First-principles data

Crystal & Space group & Functional & Result \\
\hline
Ba2Cd2As3 & C2/m & r²SCAN+rVV10, averaged at 300 K & direction-averaged hole mass 0.42 m_e \\
La₂ON & #166 & PBEsol & resistivity ρ at 300 K 16.8 uOhm cm \\